{"compound": "orthorhombic Co₆In₅Al", "space_group": "Cmmm", "method": "r2SCAN", "density of electronic states g(E) within roughly 0.4 eV on either side of the Fermi level [states/eV per atom]": 0.796, "spin polarization P close to the Fermi level [%]": -42.14, "largest local spin magnetic moment μ_spin [μB]": 0.906}
{"compound": "hexagonal W₃Pt₂", "space_group": "P6₃/mmc", "method": "LDA", "density of electronic states g(E) within roughly 0.2 eV on either side of the Fermi level [states/eV per atom]": 1.199}
{"compound": "tetragonal TiCr₅Ga₂", "space_group": "P4̄m2", "method": "OFR2", "cell volume per atom [A^3/atom]": 12.2}
{"compound": "tetragonal CdCrSi₄O₁₀", "space_group": "P4/ncc", "method": "r2SCAN", "softest optical mode frequency at q = 0 (negative if unstable) [cm⁻¹]": 21.63}
{"compound": "monoclinic Hf₂TaW₆", "space_group": "C2/m", "method": "r2SCAN", "average distance from the Hf site to its 14 nearest neighbors [Å]": 2.998}
{"compound": "Ni3Sb2", "space_group": "Ibam", "system": "+2% biaxial strain in the (001) plane", "method": "PBEsol+DMFT", "largest screened d-shell local moment in the paramagnetic phase [μB]": 0.044, "largest instantaneous d-shell magnetic moment [μB]": 0.979, "mass enhancement m*/m": 1.295}
{"compound": "orthorhombic Co₆Mg₃Al₂Si", "space_group": "Immm", "system": "at 4.5 GPa", "method": "HSE06", "density of electronic states g(E) within roughly 0.4 eV on either side of the Fermi level [states/eV per atom]": 0.201}
{"compound": "Ag3AsO3", "space_group": "R3c", "system": "+1.5% biaxial strain in the (0001) plane, other dimensions held", "method": "PBEsol", "calculated bandgap [eV]": 1.88}
{"compound": "rhombohedral Zr₂Ti₂CN₃", "space_group": "R3m", "system": "+2.4% uniaxial strain along [0001], other dimensions held", "method": "revTPSS", "density of electronic states g(E) within roughly 0.2 eV on either side of the Fermi level [states/eV per atom]": 0.354}
{"compound": "Mn2Pd3Ni", "space_group": "C2/m", "system": "-0.8% uniaxial strain along [010]", "method": "r2SCAN", "length of lattice vector a [Å]": 8.265, "b [Å]": 3.964, "c-axis lattice parameter [Å]": 5.349, "density [g/cm³]": 9.500, "average nearest-neighbor distance ⟨d_NN⟩ [Å]": 2.641, "minimum first-shell distance around Mn [Å]": 2.635}
{"compound": "CsIF6", "space_group": "R-3m", "method": "HSE06", "cell volume per atom [A^3/atom]": 21.6}
{"compound": "Ti5Fe4Ni", "space_group": "P4/mmm", "method": "SevenNet-0 (machine-learned potential)", "formation energy per atom [eV/atom]": -0.48}
{"compound": "orthorhombic Pt₈GaGe₂", "space_group": "Immm", "method": "r2SCAN", "cell volume per atom [A^3/atom]": 15.5}
{"compound": "tetragonal MgNi₅Al₂", "space_group": "I4/mmm", "method": "PBEsol", "density of electronic states g(E) within roughly 0.2 eV on either side of the Fermi level [states/eV per atom]": 0.604}
{"compound": "C4H20Cl6Ir2O6", "space_group": "P-1", "system": "+3% uniaxial strain along [100]", "method": "rVV10", "cell volume per atom [A^3/atom]": 11.3}
{"compound": "TiPt3SiGe", "space_group": "P-6m2", "method": "mBEEF", "magnetic moment per atom [μB/atom]": 0.12}
{"compound": "rhombohedral ZnV₂O₄", "space_group": "R3m", "system": "spins ferromagnetic", "method": "vdW-DF2", "density of electronic states g(E) within roughly 0.4 eV on either side of the Fermi level [states/eV per atom]": 0.476, "spin polarization P close to the Fermi level [%]": 97.51, "largest local spin magnetic moment μ_spin [μB]": 1.857, "experimental value": "ZnV2O4 (Fd-3m): ordered moment = 0.8 μB (for V)"}
{"compound": "monoclinic Zn₂Pb₂GeO₈", "space_group": "C2/m", "method": "PBEsol", "formation energy per atom [eV/atom]": -1.18}
{"compound": "tetragonal LaCoSiP", "space_group": "P4/nmm", "method": "PET-OMat-S (machine-learned potential)", "softest optical mode frequency at q = 0 (negative if unstable) [cm⁻¹]": 67.43}
{"compound": "cubic KMnCl₃", "system": "-3% biaxial strain in the (111) plane, other dimensions held", "method": "PBEsol", "magnetic moment per atom [μB/atom]": 0.00}
{"compound": "CaF2", "space_group": "Fm-3m", "system": "-0.5% uniaxial strain along [111]", "method": "TASK", "hole effective mass (harmonic mean over directions) [m₀]": 2.131}
{"compound": "zinc-blende SnTe", "method": "HSE06", "remark": "doubtful: it includes the strain energy of another functional's geometry", "formation energy per atom [eV/atom]": 0.03, "experimental value": "SnTe (Fm-3m): formation enthalpy = -60.7 kJ/mol (298 K)"}
{"compound": "Zr3Cr2C2N3", "space_group": "I4mm", "method": "r2SCAN", "density of electronic states g(E) within roughly 0.2 eV on either side of the Fermi level [states/eV per atom]": 0.252, "spin polarization P close to the Fermi level [%]": 45.50, "largest local spin magnetic moment μ_spin [μB]": 3.080}
{"compound": "rhombohedral TaCr₂C₂", "space_group": "R3̄m", "method": "r2SCAN", "cell volume per atom [A^3/atom]": 10.5}